Computed values

When the reaction C8H17S* → C8H16 + SH* at a full inhibitor layer of 1-octanethiol (bound by OctSH → C8H17S* + ½ H2; 5.7 per nm²) on Ru(0001) (clean surface) (1.57 nm² cell) is calculated with transition-state theory on rev-vdW-DF2//r²SCAN+rVV10 (remark: r2SCAN+rVV10 missed its lab check on layers' densities and losses; with estimated vibrations), the forward activation energy from the Arrhenius equation at 250 °C is 1.45 eV, the log10(k<sub>f</sub>/s⁻¹) at 250 °C is -0.7, the log10 of the reverse rate constant in s⁻¹ at 250 °C is 10.1, the Arrhenius desorption energy E<sub>des</sub> of the gaseous product, T = 250 °C is 1.06 eV and the log10 of the desorption rate constant of the gaseous product in s⁻¹ at 250 °C is 8.1. When the reaction C8H18O3P* → C8H18O2P* + O* at a full inhibitor layer of octylphosphonic acid (bound by OctPO3H2 → PC8H18O3* + ½ H2; 5.4 per nm²) on W(110) (clean surface) (1.48 nm² cell) is calculated with transition-state theory on optB88-vdW//r²SCAN+rVV10 (remark: r2SCAN+rVV10 missed its lab check on layers' densities and losses; an unconfirmed saddle; the saddle covers only part of the step; with estimated vibrations), the forward activation energy from the Arrhenius equation at 250 °C is 1.03 eV, the log10(k<sub>f</sub>/s⁻¹) at 250 °C is 3.6 and the log10(forward TOF / s⁻¹) at 250 °C, without the back reaction is 3.6.